Q: What does transition-state theory on CCSD(T)//PBE0-D3(BJ) give for the gas-phase reaction La(OMe)3 → LaH(OMe)2 + HCHO (remark: not checked against measurements; the saddle lies below the separated products; a lower saddle may have been missed)?
A: The decadic logarithm of k∞ in s⁻¹ at a temperature of 400 °C is -2.0.

Task: estimate the transition-state theory on ωB97M-V//PBE0-D3(BJ) result for the gas-phase reaction SiF3(NHMe) → SiHF3 + HN=CH2 (remark: not checked against measurements).
Answer: decadic logarithm of k∞ in s⁻¹ at a temperature of 200 °C -24.8